Calculated properties

Ti₂Fe₂CoRhAl₂ in #115 by DFT-r2SCAN → modulus of rigidity 142 GPa, Young's modulus E 347 GPa, Poisson's coefficient ν 0.22, density 7.03 g/cm^3, bulk modulus 209 GPa, elastic anisotropy index Aᵁ 0.00
Mg₃Cu₂AgIn₃ in #189 by DFT-r2SCAN → real relative permittivity (n² − k²) at 633 nm -19, absorptive part ε_2 of the complex permittivity for 633 nm light 27